| Compound | Case | Method | Remark | Binding energy to a neighboring W vacancy (positive = attractive) [eV] | Vacancy-mediated migration barrier into an adjacent W vacancy [eV] | ΔEa vs W self-diffusion, vacancy hop (barrier difference − binding) [eV] |
|---|---|---|---|---|---|---|
| Pt-for-W substitution in amorphous WSi2 | average over sites | r2SCAN | not checked against measurements; a learned potential made the glass; sites were chosen for an easy hop of the host's atom | 0.54 | 1.45 | -1.44 |